Formula; Symmetry; Case; Theory; Result
Hf3CN2; Immm; -; BEEF-vdW; density of states within about 0.2 eV of the Fermi level 0.260 states/eV per atom
marcasite-type iridium dinitride; -; -; LDA; density of states within about 0.2 eV of the Fermi level 0.358 states/eV per atom
HfWPt4; Pmmm; -; PBEsol; "density of states within about 0.2 eV of the Fermi level 0.508 states/eV per atom; shear modulus (Hill average) 114.3 GPa; Young's modulus (Hill average) 300.5 GPa; Poisson's ratio (Hill average) 0.315; longitudinal speed of sound in a polycrystal 4.578 km/s; transverse speed of sound in a polycrystal 2.380 km/s"
LaRuAsO; P4/nmm; -; HSE06; density of states within about 0.2 eV of the Fermi level 0.159 states/eV per atom
Mg2LiNi; P4/mmm; with the lattice vectors of Mg2PdNi; PBEsol; "density of states within about 0.2 eV of the Fermi level 0.457 states/eV per atom; largest spin moment on one atom 0.000 μB; Drude plasma energy (mean over directions) 6.151 eV; Drude plasma energy (in the basal plane) 6.379 eV; Drude plasma energy (along c) 5.669 eV; resistivity times mean free path, ρλ (mean over directions) 9.239 10⁻¹⁶ Ω m²"
Mg2NiCu3; R-3m; -; HSE06; "density of states within about 0.2 eV of the Fermi level 0.238 states/eV per atom; shear modulus (Hill average) 45.21 GPa; Young's modulus (Hill average) 117.3 GPa; elastic constant C11 159.9 GPa; elastic constant C12 66.17 GPa; elastic constant C13 61.47 GPa"
CaPdAg4; F-43m; -0.5% biaxial strain parallel to (111); PBEsol; "density of states within about 0.2 eV of the Fermi level 0.259 states/eV per atom; energy relative to the unstrained cell 0.469 meV/atom; mean in-plane stress, positive in tension -0.824 GPa"
TaTi2N3; R32; -; PBEsol; "density of states within about 0.2 eV of the Fermi level 0.742 states/eV per atom; shear modulus (Hill average) 190.7 GPa; Young's modulus (Hill average) 472.9 GPa; elastic constant C11 547.9 GPa; elastic constant C12 188.4 GPa; elastic constant C13 116.5 GPa"
Hf2TiVN2; Pm; -; PBEsol; "density of states within about 0.2 eV of the Fermi level 0.465 states/eV per atom; shear modulus (Hill average) 116.6 GPa; Young's modulus (Hill average) 295.4 GPa; Drude plasma energy (mean over directions) 2.876 eV; resistivity times mean free path, ρλ (mean over directions) 19.13 10⁻¹⁶ Ω m²; Poisson's ratio (Hill average) 0.266"
ZrWN; Imma; with the lattice vectors of TiWN; HSE06; density of states within about 0.2 eV of the Fermi level 0.288 states/eV per atom
PtAg5; Cmmm; -; r²SCAN; density of states within about 0.2 eV of the Fermi level 0.250 states/eV per atom
BaCuZnAl; R3m; -; PBEsol; "density of states within about 0.2 eV of the Fermi level 0.596 states/eV per atom; mean Fermi velocity 4.554 10⁵ m/s; shear modulus (Hill average) 23.43 GPa; Young's modulus (Hill average) 60.70 GPa; elastic constant C11 119.4 GPa; elastic constant C12 36.13 GPa"